We ran DFT (PBEsol) on MnFeAs in P-62m, hexagonal (+1.5% biaxial strain in the (10-10) plane) (remark: doubtful) and found that its density of states within about 0.2 eV of the Fermi level is 0.487 states/eV per atom and its spin polarisation near the Fermi level is -17.58 %. As measured, AuCu3 (Pm-3m) has a C11 of 190.7 GPa (fcc, single crystal, ordered), a C12 of 138.3 GPa (fcc, single crystal, ordered) and a C44 of 66.3 GPa (single crystal). As measured, AuCu3 (fcc, Fm-3m) has a Young's modulus of 114.74 GPa (polycrystal). We ran DFT (r2SCAN) on L12 AuCu3 in Pm-3m, cubic and found that its density of states within about 0.2 eV of the Fermi level is 0.277 states/eV per atom, its shear modulus (Hill average) is 54.78 GPa, its Young's modulus (Hill average) is 147.8 GPa, its elastic constant C11 is 209.5 GPa, its elastic constant C12 is 140.3 GPa and its elastic constant C44 is 74.60 GPa. When K2TaNbS6 in P4/mmm, tetragonal is calculated with r2SCAN+rVV10 (remark: doubtful), the density of states within about 0.2 eV of the Fermi level is 0.286 states/eV per atom. When MnFe2Si in Fm-3m is calculated with DFT (PBE), the density of states within about 0.2 eV of the Fermi level is 1.000 states/eV per atom, the mean Fermi velocity is 1.338 10⁵ m/s, the spin polarisation near the Fermi level is 98.50 % and the largest spin moment on one atom is 2.424 μB. When LiO (dilithium peroxide) in P42/mmc, tetragonal is calculated with DFT (PBE), the density of states within about 0.2 eV of the Fermi level is 0.432 states/eV per atom. We ran DFT (PBEsol) on Ni2CuIn in F-43m, cubic and found that its density of states within about 0.2 eV of the Fermi level is 0.583 states/eV per atom and its mean Fermi velocity is 5.726 10⁵ m/s. When Pd3Bi2AlCl2 in I-4m2, tetragonal is calculated with PBE+D3(BJ), the density of states within about 0.2 eV of the Fermi level is 0.318 states/eV per atom. When TaTiC2 in R-3m, rhombohedral (on the lattice of WTiC2) is calculated with DFT (PBEsol), the density of states within about 0.2 eV of the Fermi level is 0.290 states/eV per atom and the mean Fermi velocity is 6.861 10⁵ m/s. When ScP (scandium monophosphide) in Fm-3m, cubic (at 16 GPa) is calculated with DFT (LDA), the density of states within about 0.2 eV of the Fermi level is 0.137 states/eV per atom. We ran WC on PtCuSn2 in Pnnm, orthorhombic and found that its density of states within about 0.2 eV of the Fermi level is 0.395 states/eV per atom. We ran DFT (LDA) on MnMoO4 (manganese(II) molybdate) in Cmmm, orthorhombic (+0.5% biaxial strain in the (010) plane) and found that its density of states within about 0.2 eV of the Fermi level is 0.509 states/eV per atom, its spin polarisation near the Fermi level is -46.40 %, its largest spin moment on one atom is 2.147 μB, its energy relative to the unstrained cell is 0.881 meV/atom and its mean in-plane stress, positive in tension is 3.359 GPa. When L12 Ni3Ge is calculated with DFT (r2SCAN) (remark: doubtful), the density of states within about 0.2 eV of the Fermi level is 0.482 states/eV per atom. We ran DFT (r2SCAN) on Pd3Cu3Sb2 in R-3m, rhombohedral (at 4 GPa) and found that its density of states within about 0.2 eV of the Fermi level is 0.375 states/eV per atom. When Pb3Si5 in P3m1, trigonal is calculated with DFT (LDA), the density of states within about 0.2 eV of the Fermi level is 0.264 states/eV per atom. We ran DFT (PBE) on Au2Cu in P-3m1, trigonal (+1.5% biaxial strain in the (0001) plane, other dimensions held) and found that its density of states within about 0.2 eV of the Fermi level is 0.296 states/eV per atom, its mean Fermi velocity is 11.19 10⁵ m/s and its energy relative to the unstrained cell is 5.493 meV/atom. We ran SCAN on Nb3TaCN2 in I4mm, tetragonal (at 6 GPa) and found that its density of states within about 0.2 eV of the Fermi level is 0.403 states/eV per atom. We ran PW91 on AuTe2I in Pmma, orthorhombic (remark: doubtful) and found that its density of states within about 0.2 eV of the Fermi level is 0.116 states/eV per atom. When CuPt-ordered InAs0.5Sb0.5 (+1.6% biaxial strain in the (11-20) plane) is calculated with DFT (LDA) (remark: doubtful), the density of states within about 0.2 eV of the Fermi level is 0.033 states/eV per atom. When MnGa in Pm-3m, cubic is calculated with DFT (PBE), the density of states within about 0.2 eV of the Fermi level is 0.880 states/eV per atom, the mean Fermi velocity is 2.899 10⁵ m/s, the spin polarisation near the Fermi level is -63.16 %, the largest spin moment on one atom is 1.918 μB, the Drude plasma energy (mean over directions) is 4.393 eV and the resistivity times mean free path, ρλ (mean over directions) is 9.637 10⁻¹⁶ Ω m². When AgAl in P-6m2, hexagonal (+1.6% biaxial strain in the (0001) plane, other dimensions held) is calculated with revPBE+D3(BJ)+SOC, the density of states within about 0.2 eV of the Fermi level is 0.247 states/eV per atom and the mean Fermi velocity is 9.725 10⁵ m/s. We ran DFT (r2SCAN) on MoReTe4 in P-6m2, hexagonal and found that its density of states within about 0.2 eV of the Fermi level is 0.319 states/eV per atom, its spin polarisation near the Fermi level is 78.22 % and its largest spin moment on one atom is 1.002 μB. When Ag6O2ClBr in P4/mmm, tetragonal is calculated with PBE+D3(BJ) (remark: doubtful), the density of states within about 0.2 eV of the Fermi level is 0.151 states/eV per atom. We ran DFT (PBE) on LaRu3Pb2 in P6/mmm, hexagonal (at 6 GPa) and found that its density of states within about 0.2 eV of the Fermi level is 1.055 states/eV per atom, its spin polarisation near the Fermi level is -13.39 % and its largest spin moment on one atom is 0.231 μB. When MgZrBi2 in R-3m, rhombohedral (+0.5% uniaxial strain along [0001]) is calculated with DFT (PBE), the density of states within about 0.2 eV of the Fermi level is 0.447 states/eV per atom and the mean Fermi velocity is 4.844 10⁵ m/s.